Calculated properties

Compound, Functional, Remark, Highest Γ-point phonon frequency [cm^-1]
AlB2-type HfB2, AM05, without LO-TO splitting, 838